Calculated properties

Compound  System  Theory  Remark  Result
gaseous NOI⁺  doublet, cation of: iodooxonitrogen  ωB97X-D3(BJ)  -  mode 1 harmonic frequency (3 modes sorted low to high) 156 cm-1; mode 2 harmonic frequency (3 modes sorted low to high) 360 cm-1; mode 3 harmonic frequency (3 modes sorted low to high) 2227 cm-1
ML MoS₂  one impact of a neutral 25 eV Ar atom, incident along the normal, aimed at a point 0.1 Å from the highest Mo atom, on a line that passes 1.77 Å from S at the top and 1.80 Å from S at the top, slab at 0 K, depths below the host's highest atom, negative above it  r2SCAN molecular dynamics  one trajectory, not a mean  distance from the projectile to the nearest atom at 48.4 fs 2.14 Å; distance from the projectile to the nearest atom at 66.3 fs 2.96 Å; distance from the projectile to the nearest atom at 81.7 fs 3.06 Å; distance from the projectile to the nearest atom at 96.1 fs 3.18 Å; distance from the projectile to the nearest atom at 110 fs 3.48 Å; distance from the projectile to the nearest atom at 123.7 fs 4.06 Å